Task: estimate the DFT-r2SCAN result for CaY2Cu9 in R-3m.
Answer: E_f -0.15 eV per atom

Task: estimate the DFT-r2SCAN result for tetragonal InMn4Hf5 in P4/mmm, #123.
Answer: per-atom electron population of the occupied Hf(5d) states 3.2, occupied Hf 5d band center relative to the Fermi level -2.11 eV, per-atom electron population of the occupied Mn(3d) states 5.8, occupied Mn 3d band center relative to the Fermi level -1.93 eV, per-atom electron population of the occupied In(5s) states 1.0 and occupied In 5s band center relative to the Fermi level -6.49 eV

Q: What does DFT-r2SCAN give for Ba4PdCu3 in Pmm2?
A: The per-atom electron population of the occupied Ba(5p) states is 6.0, the occupied Ba 5p band center relative to the Fermi level is -14.26 eV, the per-atom electron population of the occupied Pd(4d) states is 9.7, the occupied Pd 4d band center relative to the Fermi level is -2.75 eV, the per-atom electron population of the occupied Cu(3d) states is 9.9 and the occupied Cu 3d band center relative to the Fermi level is -2.83 eV.

Task: estimate the DFT-r2SCAN result for orthorhombic TiHfB3 in Cmcm, #63.
Answer: E_f -0.94 eV per atom

Q: What does DFT-r2SCAN give for MoPd12Au3 in P4/mmm?
A: The magnitude of ms(Mo) with SOC is 0.27 μB and the net spin magnetic moment including spin–orbit interaction is 0.26 μB per formula unit.

Q: What does DFT-r2SCAN give for trigonal Ba9Ge3N2 in P-3m1, #164?
A: The density of electronic states at εF is 0.18 per eV per atom.

Task: estimate the r²SCAN+rVV10 result for rhombohedral NbFr3TeS3 in R3m, #160.
Answer: principal component of the electric field gradient at the tellurium site 12.3 ×10²¹ V/m², EFG asymmetry parameter η at the Te site 0.00, principal component of the electric field gradient at the sulfur site 2.03 ×10²¹ V/m², EFG asymmetry parameter η at the S site 0.07, magnitude of e²qQ/h at the S site 3.41 MHz and highest-frequency S NQR line 1.71 MHz

Task: estimate the DFT-r2SCAN result for the 119Sn Mössbauer spectrum of SrCrSn2F8 in Pmmm.
Answer: δIS (Sn, rel. to CaSnO3 or SnO2) 4.51 mm/s, quadrupolar splitting for Sn 0.88 mm/s, principal component of the electric field gradient at the tin site -9.47 ×10²¹ V/m² and EFG asymmetry parameter η at the Sn site 0.88